Computed values

[HSE06] Ti₂InN in R3m, substitutional O on the N site (O_N), site fraction 1/7: substitution energy = -0.85 eV
[r2SCAN+D3(BJ)+SOC] TiHf2TaSe8 in C2/m, Te substituting for Se (next to 1 Hf and 2 Ta), 1 in 24 (remark: doubtful: it includes the strain energy of another functional's geometry): substitution energy = 0.84 eV